{"compound": "am-InGaZnO4", "system": "O atom (bonded to 1 Ga and 2 Zn; 3.16 Å from the defect) at interstitial H (charge -1; as a hydroxyl; nearest metals Ga at 2.6 Å, Zn at 2.6 Å, Zn at 2.7 Å, In at 3.0 Å and Ga at 3.2 Å)", "method": "HSE06 on r²SCAN geometries", "remark": "such values missed their lab check; a learned potential made the glass; it may ionize in a larger cell; metals trap two of the electrons, and in HSE06 such forms are almost never as stable as charge +1; includes a lasting rearrangement of the glass", "¹⁷O QCC (C_Q) [MHz]": 4.73}